{"formula": "Na2AuBi", "sg": "Cmcm", "case": "(310) surface, ending in Bi over Na", "xc": "r2SCAN+rVV10", "surface relaxation Δz of the outer Bi atoms (relative to the slab center, outward positive) [Å]": 0.16}